Simulation summary

When [MoO2(C6H7O7)(OH)] in aqueous solution (distorted octahedral, singlet, ligand bound by 1 alcohol O and 2 carboxyl O, protonated at carboxyl O ×3; ligand, in any protonation state: citrate) is calculated with ωB97M-V/SMD//B3LYP-D4 with no outer waters, the Wiberg bond order from Mo to the ligand's alcohol O is 0.67, the min. Wiberg BO for Mo–O(carboxyl) is 0.16, the maximum Mo–O(carboxyl) Wiberg bond index (WBI) is 0.17, the lowest Mo–oxo Wiberg bond index is 1.70, the highest Wiberg bond index between molybdenum and an oxo oxygen is 1.72 and the WBO(Mo–OH) is 0.78.